Calculated properties

GFN1-xTB (tight binding) run on AlGa3O6 (space group R3), +1% biaxial strain in the (0001) plane finished: total energy per atom referenced to zero strain = 1.921 meV/atom, mean in-plane stress σ_∥ (positive = tensile) = 2.923 GPa
SevenNet-0+D3(BJ) (machine-learned potential) run on wurtzite magnesium telluride, -2.4% (0001) biaxial strain finished: total energy per atom referenced to zero strain = 7.175 meV/atom, mean in-plane stress σ_∥ (positive = tensile) = -1.574 GPa